With PBEsol, we obtain for Zr₂SrBaO₆ [No. 38] (+4.5% biaxial strain in the (001) plane, other dimensions held) an effective mass of electrons of 0.59 m_e.
With PBE, we obtain for 2H delafossite CuYO₂ an effective mass of electrons of 0.73 m_e.